DFT results

- RuO$_{4}$* on Ru(10$\bar{1}$1): detailed balance with unit sticking on r²SCAN+rVV10//rev-vdW-DF2 (remark: the same calculation in rev-vdW-DF2 missed its lab check on binding energies; some starts fell apart, so it may be short-lived) log10 of the desorption rate constant in s⁻¹ (200 °C) -57.5, log10 of the desorption rate constant in s⁻¹ (300 °C) -44.6, log10 of the desorption rate constant in s⁻¹ (400 °C) -35.5
- reaction GeHF$_{2}$Cl(g) + e⁻ → GeHFCl⁻(g) + F(g): CCSD(T)//ωB97X-D3(BJ) (remark: not checked against measurements) thermochemical threshold energy at 0 K 2.64 eV
- Cl replacing one Ni atom at a depth of 3.8 Å in Ni-terminated δ-Ni$_{2}$Si(100), unit cell with b < a < c, Cl leaves the site during geometry optimization: rev-vdW-DF2 height of Cl above the clean surface's top atoms -2.24 Å, displacement of Cl from the lattice site 1.54 Å, distance from Cl to the nearest Ni 2.19 Å, distance from Cl to the nearest Si 2.60 Å, Bader charge of Cl -0.61 e, largest displacement of a host atom 0.96 Å
- gaseous Ru(NMe2)2⁻, quartet, anion of: bis(dimethylamido)ruthenium: ωB97X-D3(BJ) (remark: a ground state's spin is unsure) zero-point energy 4.357 eV
- aqueous cleavage of the Si-H bond of Si(SiH3)3-H (a cluster model of silicon) by HF with H3O⁺, reactants plus 3 explicit H2O, preformed etchant complex conc. 1 M, direct non-adduct route: ωB97M-V/SMD//B3LYP-D4 (remark: this method missed its lab check) electronic energy of the reactant complex relative to the separated reactants -20.0 kJ/mol, electronic energy of the transition state relative to the separated reactants (Si-F forms, Si-H breaks and 3 H transfers) 58.1 kJ/mol, electronic energy of the product complex relative to the separated reactants -56.4 kJ/mol
- gas-phase reaction Te(OtBu)2 + NH3 → Te(NH2)(OtBu) + tBuOH: r²SCAN-D4//PBE0-D3(BJ) (remark: not checked against measurements; the barrier from the reactants' complex may be much higher) activation enthalpy at 298 K (one step, from separated reactants) 74.9 kJ/mol
- GaN(0001), with three F for every four top Ga atoms, reaction Ga* + F* + Hacac(g) → Ga(acac)* + HF(g) at a top Ga atom (originally bonded to 3 N and 3 F), cell area 1.40 nm²: r²SCAN+rVV10 (remark: not checked against measurements; the polar slab has an unscreened field) reaction energy of the ligand's uptake -1.64 eV
- (Zn + Ta)-doped rutile TiO$_{2}$ (12-f.u. cell, Ti sites substituted with 2 Zn and 4 Ta), lowest arrangement found, stress-free, space group Cmm2, the ideal rutile cell's axes a ≤ b, single domain at 0 K and fixed strain: r²SCAN+rVV10 with PBEsol's Born charges and ε∞ (remark: this method missed its lab check; undoped rutile TiO2 comes out much too soft) lowest principal static permittivity 51.4, middle principal static permittivity 53.0, highest principal static permittivity 106
- cyclo[C(CH$_{2}$CH$_{3}$)(SiH$_{3}$)CHCHCHCH] adsorbed on the mixed Ru/Si-terminated (110) surface of CsCl-type RuSi: optB88-vdW//rev-vdW-DF2 (remark: the same calculation in rev-vdW-DF2 missed its lab check) adsorption energy (negative if bound) -2.17 eV, formation energy (against CH4(g), SiH4(g) and H2(g)) 5.01 eV
- InGaZnO$_{4}$ (amorphous, low density, 5.24 g/cm³), 10 non-hydroxyl O atoms (those within 4 Å of the defect) at interstitial H (charge -1; as a hydroxyl; nearest metals Zn at 2.7 Å, In at 2.8 Å, Ga at 2.8 Å, In at 3.0 Å and Zn at 3.1 Å): DFT-r2SCAN (remark: not checked against measurements; a learned potential made the glass; metals trap two of the electrons, and in HSE06 such forms are almost never as stable as charge +1; includes a lasting rearrangement of the glass; without the cell's charged background, about 0.2 eV higher per unit of positive charge) mean initial-state O 1s binding-energy shift (relative to the same atoms without the defect) -0.10 eV
- OH/NH-covered β-Si$_{3}$N$_{4}$(0001), with 6.0 OH nm⁻² and 6.0 NH nm⁻², reaction O-H* + Ru(EtCp)2 → O-Ru(EtCp)* + EtCpH (Ru(EtCp)2 = bis(ethylcyclopentadienyl)ruthenium) at a full inhibitor layer of bis(dimethylamino)dimethylsilane (bound by SiMe2(NMe2)2 + H* → SiC4H12N* + C2H7N; 2.0 per nm²), less one molecule per cell,, 1.50 nm² surface unit cell, gas-phase pressure of 10 Pa: transition-state theory on rev-vdW-DF2//r²SCAN+rVV10 (remark: not checked against measurements; from a constrained structure, not a true saddle; the slab has a lower form; with estimated vibrations) Arrhenius activation energy of the reaction from the adsorbed state (250 °C) 1.28 eV, log10 of the rate constant of the reaction from the adsorbed state in s⁻¹ (250 °C) 0.8, log10 of the reaction probability per collision (250 °C) -15.6
- amorphous SiO$_{2}$ with 4.1×10¹⁴ OH/cm², reaction HexSH → C6H13S* + H* (by S-H scission, opening one of the surface's Si-O bonds; HexSH = hexanethiol), 1.45 nm² surface unit cell, gas-phase pressure of 10 Pa: transition-state theory on rev-vdW-DF2//r²SCAN+rVV10 (remark: this method missed its lab check on sticking probabilities; a lower path may exist; one patch of a glass that a learned potential made; the product can fall back, so it assumes a further step that takes 1 s; the saddle covers only part of the step; the slab has a lower form; with estimated vibrations) log10 of the net rate per site in s⁻¹, ignoring competing reactions (150 °C) -13.9, log10 of the net rate per site in s⁻¹, ignoring competing reactions (250 °C) -14.0, log10 of the net rate per site in s⁻¹, ignoring competing reactions (350 °C) -14.1, log10 of the net rate per site in s⁻¹, ignoring competing reactions (450 °C) -14.1